Calculated properties

Formula, System, Functional, Remark, "Adsorption energy for molecular (undissociated) adsorption, negative if favourable [eV]"
amorphous SiO2 with 4.1 OH per nm², "trichloro(cyclopentadienyl)hafnium adsorbed on a full inhibitor layer of acetic acid (bound by AcOH + OH* → C2H3O2* + H2O; 3.4 per nm²), 1.45 nm² cell", HSE06-D3(BJ)//r2SCAN+rVV10, not checked against measurements; one patch of a glass that a learned potential made; the slab has a lower form, -0.99